Calculated properties

formula & space group & system & functional & remark & result \\
\hline
YbRu$_2$Ge$_2$ & I4/mmm, No. 139 & - & GGA-PBEsol & doubtful: the average over energy may be far from the value at the Fermi level itself, and can even change the other way & near-Fermi-level density of states (DOS, window half-width ≈ 0.2 eV) 2.567 states/eV per atom \\
CoNi2Cu & R-3m & (11-20) surface, 7.4 Å film & GGA-PBEsol & - & near-Fermi-level density of states (DOS, window half-width ≈ 0.2 eV) 1.152 states/eV per atom; spin polarization near the Fermi level -68.89 %; largest atomic spin magnetic moment 1.946 μ_B \\
Ba2LaAg6 & P6/mmm & - & r²SCAN & - & volume per atom 27.8 Å3/atom \\
RbAgPtF$_6$ & P312, No. 149 & O$_{\mathrm{F}}$ center, 5.56% O doping & GGA-PBEsol & - & total spin magnetic moment of the cell 1 μ_B; largest atomic spin magnetic moment 0.415 μ_B \\
MnAlF$_5$ & Cmcm, No. 63 & Li$_{\mathrm{Mn}}$ center, substitution level 1/6 & r2SCANh & - & theoretical width of the largest electronic gap close to E$_F$ 4.509 eV; theoretical E$_{gap}$ (HOMO-LUMO) 0.020 eV; total spin magnetic moment of the cell 24 μ_B; largest atomic spin magnetic moment 4.288 μ_B \\
TaNb4Mn5 & P4/mmm & (101) surface, 11.9 Å film & r²SCAN & - & near-Fermi-level density of states (DOS, window half-width ≈ 0.2 eV) 0.565 states/eV per atom \\
K$_2$LaO$_6$At(110) surface & Fm-3m, No. 225 & film thickness 9.2 Å & TASK & - & EA 4.67 eV \\
NbMo$_5$Ir$_2$ & P-4m2, No. 115 & neutral v$_{\mathrm{Nb}}$ center, calculated in a cell of 32 atoms & r²SCAN & - & near-Fermi-level density of states (DOS, window half-width ≈ 0.4 eV) 0.952 states/eV per atom \\